r2SCAN meta-GGA gives ScPt7P2 (I4/mmm) a ρλ along the worst axis of 20.0 ×10⁻¹⁶ Ω m². r²SCAN+rVV10 predicts that Sr3Pt2Sb4 (C2/m) has a ρλ along the worst axis of 56.7 ×10⁻¹⁶ Ω m². r2SCAN meta-GGA gives Sr4Ru4O11 (P1) a ρλ along the worst axis of 119 ×10⁻¹⁶ Ω m² and a spin polarization of the current of -100 %. r2SCAN meta-GGA gives Sc5Mg4Co2 (Pbam) a ρλ along the worst axis of 78.3 ×10⁻¹⁶ Ω m².